[MVS] (100) tetragonal NbScSi surface (space group P4/nmm), 3.8 Å thick: DOS near EF (about ±0.2 eV) = 1.063 states/eV per atom
[DFT-PBEsol] (010) monoclinic IrSi2Ti2 surface (space group C2/m), 5.8 Å thick: DOS near EF (about ±0.2 eV) = 1.074 states/eV per atom